Simulation summary

| compound | symmetry | functional | remark | formation energy from the elements [eV/atom] | experimental value |
|---|---|---|---|---|---|
| trigonal CdZn$_5$O$_6$ | P3m1, No. 156 | DFT-PBEsol | - | -1.46 | - |
| Ta2TiAl9 | Fmmm | DFT-PBE | - | -0.35 | - |
| cubic ScPb$_2$TaO$_6$ | - | DFT-PBE | - | -2.33 | - |
| VTaSi4 | Amm2 | DFT-PBEsol | - | -0.37 | - |
| hexagonal CoCu | P$\bar{6}$m2, No. 187 | DFT (LDA) | doubtful: it includes the strain energy of another functional's geometry | 0.17 | - |
| hexagonal ZnS | P6$_3$/mmc, No. 194 | DFT-PBEsol | - | -0.52 | ZnS (sphalerite, F-43m): formation enthalpy = -1.068 eV/atom (298 K) |
| tetragonal Gd$_2$SbO$_2$ | I4/mmm, No. 139 | DFT-PBEsol | - | -2.77 | - |
| CrO2 | Pbcn | PW91 | doubtful: it includes the strain energy of another functional's geometry | -1.98 | CrO2 (P42/mnm): formation enthalpy = -598 kJ/mol (298 K) |